Simulation summary

the bimolecular oxidative-addition reaction between IrCl₃(g) and SiH₂Cl₂(g) producing Ir(SiH₂Cl)Cl₄(g) was studied in transition-state theory with Eckart tunneling on PW6B95-D3(BJ)//ωB97X-D3(BJ) (remark: the same calculation in ωB97M-V missed its lab check on rates; overstated, as the saddle lies below the reactants; may be far slower at low pressure; strong spin-orbit coupling is left out), where its log₁₀ of the rate coefficient in cm³ molecule⁻¹ s⁻¹ at 100 °C in the high-pressure limit equals -13.8, its log₁₀ of the rate coefficient in cm³ molecule⁻¹ s⁻¹ at 200 °C in the high-pressure limit equals -14.1, its log₁₀ of the rate coefficient in cm³ molecule⁻¹ s⁻¹ at 300 °C in the high-pressure limit equals -14.3 and its log₁₀ of the rate coefficient in cm³ molecule⁻¹ s⁻¹ at 400 °C in the high-pressure limit equals -14.4.